With DFT-HSE06, we obtain for Na2ZnGeO4 (space group I-4) a theoretical band gap of 4.50 eV.
Calculations on cubic HgS4Zn3 (space group P-43m) with DFT-HSE06 yield a theoretical band gap of 2.44 eV.
Calculations on Ba3Cu2O (space group P-6m2) with r2SCAN+rVV10 yield a theoretical band gap of 0.00 eV.
Calculations on triclinic Ga7Li7Mg8O40Zn18 (space group P1) with DFT-r2SCAN yield a theoretical band gap of 2.09 eV.
Calculations on monoclinic Cd7CuGdSe8Te8Zn7 (space group Cm) with DFT-HSE06 yield a theoretical band gap of 1.65 eV.
With DFT-HSE06, we obtain for monoclinic BiH2LiO4 (space group Pm) a theoretical band gap of 2.64 eV.
Calculations on rhombohedral AlIrPtSi3 (space group R3m) with DFT-r2SCAN yield a theoretical band gap of 0.00 eV.
With DFT-r2SCAN, we obtain for triclinic O7S2Si4 (space group P1) a theoretical band gap of 2.44 eV.